DFT results

## Au(111) on Ti-ended Ti3SiC2(0001) (312 MAX structure)
r2SCAN+rVV10 results
W_sep: 4.37 J m⁻²
work of adhesion (capped at twice the metal surface energy): 2.45 J m⁻²
wetting angle: 0 °
equilibrium interfacial distance d0: 2.23 Å

## Pnma Ni2Si(100) on Pnma YF3(101)
r2SCAN+rVV10 with HSE06 band edges results
remark: this method failed a lab check: a barrier's change between two metals on one substrate
barrier height ΦBn: 3.13 eV
barrier height ΦBp: 7.18 eV

## Fm-3m ZrN(100) on Pm-3m LuMg(100)
r2SCAN+rVV10 results
W_sep: 2.18 J m⁻²
shortest interatomic distance across the interface: 2.31 Å
Φ(film) − Φ(substrate): -1.09 eV

## P-4m2 AlInAs2(001) [zincblende (100)] on Fm-3m NaBr(100)
r2SCAN+rVV10 results
W_sep: 0.482 J m⁻²
shortest interatomic distance across the interface: 3.02 Å
interface dipole: 0.797 eV

## monolayer phosphorene in contact with Pt3Sn(111)
r2SCAN+rVV10 results
remark: the sheet didn't stay whole
unrelaxed interfacial cleavage energy: 2.30 J m⁻²
monolayer–substrate separation: 2.35 Å
WF of the contact: 5.22 eV
change in vacuum level upon adsorption of the 2D material: -0.603 eV

## Fm-3m PbF2(111) on C2/c Bi2Se3O10(100)
r2SCAN+rVV10 results
W_sep: 0.364 J m⁻²
shortest interatomic distance across the interface: 2.09 Å
interface dipole: -0.776 eV

## Fm-3m MgO(100) on Cmcm SnSe(010)
r2SCAN+rVV10 results
W_sep: 0.507 J m⁻²
shortest interatomic distance across the interface: 3.06 Å
interface dipole: 0.157 eV

## Pm-3m AuZn(100) on I4/mmm Ca4Sb2O(001)
r2SCAN+rVV10 results
shortest interatomic distance across the interface: 2.74 Å
interface dipole: 1.65 eV

## MgZrO3 (space group R3c)
DFT-r2SCAN results
shear elastic modulus: 89 GPa
tensile modulus: 226 GPa

## interface of Ga0.25Al0.75N with In0.0625Al0.6875Ga0.25N, pseudomorphic on GaN(0001)
HSE06+SOC results
barrier height for electrons going from the first layer to the second layer: -0.319 eV
computed band gap of the first layer: 4.54 eV
computed band gap of the second layer: 4.21 eV

## BL BiOI
r2SCAN+rVV10 results
work of separation W_sep: 0.274 J m⁻²
shear stiffness per unit area: 14.6 GPa/nm
interlayer gap measured between outermost atom centers: 3.13 Å

## Sc(0001) on matlockite-type LaOBr(001)
r2SCAN+rVV10 with HSE06 band edges results
barrier height ΦBn: 0.812 eV

## 1L-ZrSSe/1L-HfSe2
r2SCAN+rVV10 results
E_bind: 13.8 meV/Å²
interlayer distance d: 3.43 Å
interface dipole: 0.0315 eV

## Ta3Nb (space group P4/mmm)
r2SCAN+rVV10 results
magnetic moment: 0.00 μB per atom

## Pn-3m SiC2N4(110) with a P-62m CaP(10-10) overlayer
r2SCAN+rVV10 with HSE06 band edges results
barrier height for holes going from the film to the substrate: 2.23 eV
barrier height for electrons going from the substrate to the film: -2.31 eV

## Fm-3m LaN(100) covered by P6_3/mmc Mg(0001)
r2SCAN+rVV10 with HSE06 band edges results
remark: this method failed a lab check: a barrier's change between two metals on one substrate
barrier height ΦBn: -0.468 eV
barrier height ΦBp: 1.11 eV

## yttrium hafnium nitride Y4HfN5 (space group C2/m), partner: Cu(001)
r2SCAN+rVV10 results
work of adhesion to Cu(001) (r2SCAN+rVV10): 1.81 J m⁻²
Wad/W_coh with Cu(001) (r²SCAN+rVV10): 0.44
interfacial energy γ with the copper (001) surface calculated using r2SCAN+rVV10: 1.67 J m⁻²

## Fddd RuAl2(001) with a Fm-3m CaS(100) overlayer
r2SCAN+rVV10 with HSE06 band edges results
barrier height for holes going from the film to the substrate: -2.81 eV
barrier height for electrons going from the substrate to the film: -0.00435 eV

## P63mc AlN(10-10) on Cmcm InVO4(011)
r2SCAN+rVV10 results
W_sep: 1.85 J m⁻²
shortest interatomic distance across the interface: 1.71 Å
interface dipole: -1.83 eV

## Pm-3m ErMg(100) on Pm-3m SrZrO3(100)
r2SCAN+rVV10 results
shortest interatomic distance across the interface: 2.21 Å
interface dipole: 1.53 eV

## Fm-3m Pt(100) on Fdd2 Y3Ge5(001)
r2SCAN+rVV10 results
W_sep: 5.00 J m⁻²
shortest interatomic distance across the interface: 2.43 Å
Φ(film) − Φ(substrate): 1.36 eV

## I4_1/a BaAu2O4(101) on P6_3/mmc TlInS2(0001)
r2SCAN+rVV10 results
W_sep: 1.42 J m⁻²
shortest interatomic distance across the interface: 2.20 Å
interface dipole: 0.407 eV

## monolayer SnSe in contact with Ta(111)
r2SCAN+rVV10 with HSE06 band edges results
remark: the sheet didn't stay whole; this method failed a lab check: a barrier's change between two contacts, against spectra
barrier height ΦBn: 0.773 eV
barrier height ΦBp: 0.772 eV

## P4mm BaTiO3(100) covered by Im-3m Fe(100)
r2SCAN+rVV10 with HSE06 band edges results
remark: this method failed a lab check: a barrier's change between two metals on one substrate
barrier height ΦBn: 0.821 eV
barrier height ΦBp: 2.46 eV